First-principles data

Ru (space group P63/mmc, hexagonal), intrinsic I1 fault on the (0001) plane, biaxially stretched by 2% in the plane by r²SCAN (remark: rough) -> expansion normal to the fault plane 0.04 Å
the aqueous cleavage of the Si-O bond of Si(OH)3-OSi(OH)3 (a cluster model of SiO2) by H2PO4⁻, 3 further explicit waters, etchant at 1 mol/L, associative path by ωB97M-V/C-PCM//B3LYP-D4 (remark: this method missed its lab check) -> overall free-energy barrier ΔG‡ (25 °C, largest climb from the reactants or any earlier minimum) 67.9 kJ mol⁻¹, base-10 logarithm of the per-bond Eyring rate in s⁻¹ at 25 °C and an etchant concentration of 1 mol L⁻¹ 0.9
Ge (space group Fd-3m), Cu on Ge's site at the 90° Shockley partial, Burgers vector 1/6⟨112⟩, line along ⟨110⟩, glide plane (111), core structure: glide set, with the double-period reconstruction, one defect per 16.1 Å of line by HSE06 on r²SCAN geometries (remark: the same calculation in r2SCAN missed its lab check in Si; an electronic state is unsure) -> Eb to the dislocation (Eb > 0 attractive), EF − E_VBM = 0.04 eV 1.21 eV, Eb to the dislocation (Eb > 0 attractive), EF − E_VBM = 0.61 eV 0.96 eV
the gas-phase dissociative electron attachment e⁻ + RuI(CO) → Ru(CO)⁻ + I by ωB97M-V//ωB97X-D3(BJ) (remark: not checked against measurements; includes a large, rough spin-orbit shift; a ground state's spin is unsure) -> 0 K thermochemical threshold energy 1.47 eV